First-principles data

| formula | case | functional | remark | alloy formation energy referenced to the corresponding GaTe and GaSe sheets [meV/atom] |
|---|---|---|---|---|
| ordered GaTe0.75Se0.25 | sheet | PBEsol | - | 13.12 |
| Ga2TeSe | sheet | revPBE | doubtful: it includes the strain energy of another functional's geometry | 11.68 |
| Ga3 Se1 Te2 | sheet | PET-OMat-S (machine-learned potential) | - | 8.358 |